Calculations on CaLa4Te5 in I4/m, no. 87 with HSE06 yield a calculated electronic band gap of 0.00 eV.
With HSE06, we obtain for CaNi3Sn2 in P6_3/mmc, no. 194 a calculated electronic band gap of 0.00 eV.
Calculations on C10H10ClN3O2S in P-1 with HSE06 yield a calculated electronic band gap of 2.70 eV.
With HSE06, we obtain for Sr3Ga2P4 in Pnnm, no. 58 a calculated electronic band gap of 1.19 eV.
Calculations on NiRu2Pt in Pmma, no. 51 with HSE06 yield a calculated electronic band gap of 0.00 eV.
With HSE06, we obtain for Fe4(PO4)3 in Cc a calculated electronic band gap of 1.31 eV.
Calculations on dititanium trisulfide in P-31c, no. 163 with HSE06 yield a calculated electronic band gap of 0.00 eV.
With r²SCAN, we obtain for Pr2Pt2In in P4/mbm, no. 127 (remark: 4f levels left out) a calculated electronic band gap of 0.00 eV.
Calculations on EuAgAs in P6_3/mmc, no. 194 with HSE06 yield a calculated electronic band gap of 0.00 eV.
With r²SCAN, we obtain for Y2Ir12P7 in P-3, no. 147 a calculated electronic band gap of 0.00 eV.
With HSE06, we obtain for MgCoCm2O6 in P2_1/c, no. 14 a calculated electronic band gap of 2.55 eV.
With HSE06, we obtain for LaAm2N3 in C2/m, no. 12 a calculated electronic band gap of 0.00 eV.